unsupported 5-cation-layer Hf0.5Zr0.5O2 (111) slab cleaved from the monoclinic P21/c phase, Hf and Zr in alternate planes, with 2 × (O replaced by NH) on each face per 49 Å² cell; r2SCAN+rVV10 (remark: not checked against measurements; sensitive to the arrangement of H; the k-mesh can miss a band edge); electron affinity E_vac − E_C (bulk E_C, avg. of both faces): 2.04 eV
unsupported 8-cation-layer ZrO2 (100) slab cleaved from the tetragonal P42/nmc phase, indexed on a 3.6 × 3.6 × 5.2 Å cell, with 3 NH3 taken up on each face per 37 Å² cell; r2SCAN+rVV10 (remark: not checked against measurements; some molecules are loosely bound and turn easily; sensitive to the arrangement of H; the k-mesh can miss a band edge); electron affinity E_vac − E_C (bulk E_C, avg. of both faces): 0.99 eV
substrate-free HfO2 film with a thickness of 8 cation layers, cut parallel to the (011) plane of the polar Pca21 crystal, polar axis c, at +3% biaxial strain, with 1 × (OH⁻ added on the positive face and H⁺ added on the negative face) per 39 Å² cell; r2SCAN+rVV10 (remark: not checked against measurements; sensitive to the arrangement of H; the k-mesh can miss a band edge); E_vac − E_CBM(bulk) at the positive polar face: 2.68 eV; electron affinity χ of the negatively poled surface, referenced to the bulk conduction band minimum: 0.87 eV
a free-standing (100) film of 4 cation layers cut from body-centred tetragonal (P42/mnm) AlN, indexed on a 5.3 × 5.3 × 3.1 Å cell, bare; one-shot HSE06 on r2SCAN+rVV10 orbitals and geometries (remark: not checked against measurements; the k-mesh can miss a band edge); electron affinity E_vac − E_C (bulk E_C, avg. of both faces): 1.53 eV